Q: What does DFT-PBEsol give for GaAlPAs [R3m] (-0.5% biaxial strain in the (11-20) plane)?
A: The strain energy per atom is 0.586 meV atom⁻¹ and the mean in-plane normal stress in the tension-positive convention is -0.813 GPa.

Task: estimate the DFT-PBEsol result for GeSn2N4 [R3m].
Answer: average volume per atom 12.1 Å³/atom

Task: estimate the DFT-PBEsol result for elpasolite Cl₆Cs₂LuNa (remark: doubtful).
Answer: hole conductivity effective mass (directional harmonic mean) 1.728 m_e

Q: What does PBE+D3(BJ) give for S₃Sb₂ [C2/m] (uniaxial [100] strain of -3%)?
A: The distance from S to its farthest first-shell neighbor is 2.663 Å and the average strain perpendicular to the loading direction is 1.156 %.

Task: estimate the DFT-PBEsol result for GeO₄Ti [Pmn2₁].
Answer: average volume per atom 9.9 Å³/atom

Q: What does DFT-PBEsol give for ScInN2 [R-3m]?
A: The low-frequency dielectric constant is 42.7.

Q: What does DFT-PBE give for Ba₂Hf₃O₉Sr [P4/mmm] (remark: without LO-TO splitting)?
A: The highest phonon wavenumber at q = 0 (without LO–TO splitting) is 752 1/cm.

Q: What does DFT-PBEsol give for GeO₄Si [C222₁] (remark: without LO-TO splitting)?
A: The highest phonon wavenumber at q = 0 (without LO–TO splitting) is 1094 1/cm.

Task: estimate the WC result for CTiO4 [F-43m] (remark: doubtful).
Answer: hole conductivity effective mass (directional harmonic mean) 1.560 m_e

Q: What does PBE+U give for Ag₃Eu₂N₄Ta [C2/c]?
A: The net magnetic moment μ is 1.40 μ_B/atom.

Task: estimate the DFT-PBE result for CoNiSi₂ [Pmm2].
Answer: distance from Ni to its farthest first-shell neighbor 2.382 Å

Q: What does LDA (VWN) give for GePt₂ [Pnma]?
A: The electronic density of states near the Fermi level (within about 0.4 eV) is 0.241 states/eV per atom.